Calculated properties

DFT-PBE predicts that the (001) surface of α-Fe (4.3 Å film) has a magnetization M of 2.75 μB per atom. DFT (LDA) gives the (110) surface of WCoCuAl (space group #99) (3.9 Å film) a magnetization M of 0.19 μB per atom. DFT-PBEsol predicts that the (10-10) surface of MgNi2O3 (space group #164) (5.1 Å film) (remark: doubtful) has a magnetization M of 0.15 μB per atom. DFT-PBE predicts that the (001) surface of MnZnTe2 (space group #58) (6.3 Å film) has a magnetization M of 0.88 μB per atom.